crystal  system  functional  remark  result
amorphous InGaZnO_x (In/Ga/Zn molar ratio 3/1/2)  O atom (bonded to 2 In and 1 Zn; to 2 In and 2 Zn without the defect; 1.65 Å from the defect) at an O vacancy holding two H (charge +2; as one H on metal and a hydroxyl; the missing O was bonded to 2 In and 1 Ga; nearest metals In at 2.1 Å, In at 2.4 Å, Ga at 2.4 Å, Ga at 3.2 Å and Zn at 3.5 Å)  LAK on r2SCAN geometries  such values missed their lab check; a learned potential made the glass; the sign means little, as η is near 1  quadrupole coupling C_Q of ¹⁷O 3.78 MHz
amorphous InGaZnO<sub>4</sub> (a-InGaZnO<sub>4</sub>)  O atom (bonded to 1 In, 1 Ga and 1 Zn; 2.82 Å from the defect) at interstitial H (charge -1; as a hydroxyl; nearest metals Ga at 2.4 Å, Ga at 2.4 Å, Zn at 2.6 Å, Zn at 3.1 Å and Zn at 3.1 Å)  HSE06 on r2SCAN geometries  such values missed their lab check; a learned potential made the glass; metals trap two of the electrons, and in HSE06 such forms are almost never as stable as charge +1; includes a lasting rearrangement of the glass; the sign means little, as η is near 1  quadrupole coupling C_Q of ¹⁷O 4.13 MHz
amorphous Ga2O3  O atom (bonded to 3 Ga; 2.69 Å from the defect) at interstitial H (charge -1; as a hydroxyl; nearest metals Ga at 2.4 Å, Ga at 2.7 Å, Ga at 2.8 Å, Ga at 2.9 Å and Ga at 3.1 Å)  r2SCAN  such values missed their lab check; a learned potential made the glass; metals trap two of the electrons, and in HSE06 such forms are almost never as stable as charge +1  quadrupole coupling C_Q of ¹⁷O 5.01 MHz; field-gradient asymmetry η 0.44
amorphous InGaZnO_x (In/Ga/Zn molar ratio 4/1/1)  O atom (neighbours In at 2.10 Å (which has 5 O), In at 2.12 Å (5 O), In at 2.12 Å (5 O), In at 2.52 Å (6 O); 2.74 Å from the defect) at an O vacancy (charge +2; the missing O was bonded to 3 In and 1 Zn; nearest metals In at 2.3 Å, In at 2.4 Å, In at 2.4 Å, Zn at 2.7 Å and Ga at 3.6 Å)  r2SCAN  such values missed their lab check; a learned potential made the glass; includes a lasting rearrangement of the glass  quadrupole coupling C_Q of ¹⁷O 2.88 MHz; field-gradient asymmetry η 0.79